DFT results

YZr2N3 [I4/mmm]; phonons alone in r2SCAN, at 300 K; electronic mean free path ℓ at T = 300 K from r²SCAN, with any spin–orbit coupling correction included: 5.2 nm; phonon-limited electrical resistivity at 300 K (r2SCAN, including any spin-orbit correction): 22.60 uOhm cm
C3 V4 [Cmmm]; phonons alone in r2SCAN, at 300 K; electronic mean free path ℓ at T = 300 K from r²SCAN, with any spin–orbit coupling correction included: 4.0 nm; phonon-limited electrical resistivity at 300 K (r2SCAN, including any spin-orbit correction): 29.63 uOhm cm
Bi1 Sc5 Se4 [Immm]; the Boltzmann equation for a metal (on r2SCAN's electron-phonon coupling, with PBEsol's spin-orbit correction); electronic mean free path ℓ at T = 300 K from r²SCAN, with any spin–orbit coupling correction included: 1.9 nm; phonon-limited electrical resistivity at 300 K (r2SCAN, including any spin-orbit correction): 87.46 uOhm cm; 300 K resistivity of 8-nm-wide square nanowires from r2SCAN, corrected for spin-orbit interaction where applicable: 84.1 uOhm cm; Drude momentum relaxation time of electrons at 300 K in r2SCAN, with any spin-orbit coupling correction included: 3.1 fs; resistivity along the most resistive direction divided by that along the least resistive (r²SCAN, any spin-orbit correction included): 1.51; minimum over directions of the phonon-limited resistivity ρ at 300 K (r2SCAN, with SOC correction if any): 71.38 uOhm cm
P1 W1 [P42mc]; the Boltzmann equation for a metal (on r2SCAN's electron-phonon coupling, with PBEsol's spin-orbit correction); electronic mean free path ℓ at T = 300 K from r²SCAN, with any spin–orbit coupling correction included: 8.0 nm; phonon-limited electrical resistivity at 300 K (r2SCAN, including any spin-orbit correction): 20.88 uOhm cm; line resistivity at 8 nm linewidth and 300 K (square cross-section): 26.7 uOhm cm; Drude momentum relaxation time of electrons at 300 K in r2SCAN, with any spin-orbit coupling correction included: 12.8 fs; resistivity along the most resistive direction divided by that along the least resistive (r²SCAN, any spin-orbit correction included): 3.98; minimum over directions of the phonon-limited resistivity ρ at 300 K (r2SCAN, with SOC correction if any): 15.67 uOhm cm
Hf3ZrC4 [R-3m]; the Boltzmann equation for a metal (on r2SCAN's electron-phonon coupling, with PBEsol's spin-orbit correction); electronic mean free path ℓ at T = 300 K from r²SCAN, with any spin–orbit coupling correction included: 24.9 nm; phonon-limited electrical resistivity at 300 K: 15.08 uOhm cm; 300 K resistivity of 8-nm-wide square nanowires from r2SCAN, corrected for spin-orbit interaction where applicable: 57.4 uOhm cm; Drude momentum relaxation time of electrons at 300 K in r2SCAN, with any spin-orbit coupling correction included: 29.0 fs; resistivity along the most resistive direction divided by that along the least resistive (r²SCAN, any spin-orbit correction included): 1.00; minimum over directions of the phonon-limited resistivity ρ at 300 K (r2SCAN, with SOC correction if any): 15.07 uOhm cm
Ti3GeN2 [P63/mmc]; phonons alone in r2SCAN, at 300 K; electronic mean free path ℓ at T = 300 K from r²SCAN, with any spin–orbit coupling correction included: 3.8 nm; phonon-limited electrical resistivity at 300 K (r2SCAN, including any spin-orbit correction): 43.01 uOhm cm
C1 N3 Ti4 [R-3m]; phonons alone in r2SCAN, at 300 K; electronic mean free path ℓ at T = 300 K from r²SCAN, with any spin–orbit coupling correction included: 5.0 nm; phonon-limited electrical resistivity at 300 K (r2SCAN, including any spin-orbit correction): 18.29 uOhm cm
Mo; phonons alone in r2SCAN, at 300 K; electronic mean free path ℓ at T = 300 K from r²SCAN, with any spin–orbit coupling correction included: 13.1 nm; phonon-limited electrical resistivity at 300 K: 5.46 uOhm cm; vs experiment: resistivity = 5.2 μΩ cm (293 K)
Ca4Sc3N5 [Immm]; phonons alone in r2SCAN, at 300 K; electronic mean free path ℓ at T = 300 K from r²SCAN, with any spin–orbit coupling correction included: 22.4 nm; phonon-limited electrical resistivity at 300 K (r2SCAN, including any spin-orbit correction): 21.19 uOhm cm
Ga1 N3 Zr4 [P63/mmc]; phonons alone in r2SCAN, at 300 K; electronic mean free path ℓ at T = 300 K from r²SCAN, with any spin–orbit coupling correction included: 5.8 nm; phonon-limited electrical resistivity at 300 K: 48.54 uOhm cm
C3 Ca1 Ga1 [P63/mmc]; phonons alone in r2SCAN, at 300 K; electronic mean free path ℓ at T = 300 K from r²SCAN, with any spin–orbit coupling correction included: 20.6 nm; phonon-limited electrical resistivity at 300 K: 11.90 uOhm cm
C1 Ge1 V3 [Cmcm]; phonons alone in r2SCAN, at 300 K; electronic mean free path ℓ at T = 300 K from r²SCAN, with any spin–orbit coupling correction included: 3.1 nm; phonon-limited electrical resistivity at 300 K (r2SCAN, including any spin-orbit correction): 51.54 uOhm cm
Ir2 Sb1 Sn1 [Pmc21]; the Boltzmann equation for a metal (on r2SCAN's electron-phonon coupling, with PBEsol's spin-orbit correction); electronic mean free path ℓ at T = 300 K from r²SCAN, with any spin–orbit coupling correction included: 13.1 nm; phonon-limited electrical resistivity at 300 K: 20.69 uOhm cm; 300 K resistivity of 8-nm-wide square nanowires from r2SCAN, corrected for spin-orbit interaction where applicable: 23.2 uOhm cm; Drude momentum relaxation time of electrons at 300 K in r2SCAN, with any spin-orbit coupling correction included: 18.9 fs; resistivity along the most resistive direction divided by that along the least resistive (r²SCAN, any spin-orbit correction included): 3.85; minimum over directions of the phonon-limited resistivity ρ at 300 K (r2SCAN, with SOC correction if any): 11.18 uOhm cm
OsIr3Al4 [P4/mmm]; the Boltzmann equation for a metal (on r2SCAN's electron-phonon coupling, with PBEsol's spin-orbit correction); electronic mean free path ℓ at T = 300 K from r²SCAN, with any spin–orbit coupling correction included: 48.5 nm; phonon-limited electrical resistivity at 300 K (r2SCAN, including any spin-orbit correction): 3.70 uOhm cm; 300 K resistivity of 8-nm-wide square nanowires from r2SCAN, corrected for spin-orbit interaction where applicable: 21.9 uOhm cm; Drude momentum relaxation time of electrons at 300 K in r2SCAN, with any spin-orbit coupling correction included: 48.1 fs; resistivity along the most resistive direction divided by that along the least resistive (r²SCAN, any spin-orbit correction included): 1.01; minimum over directions of the phonon-limited resistivity ρ at 300 K (r2SCAN, with SOC correction if any): 3.67 uOhm cm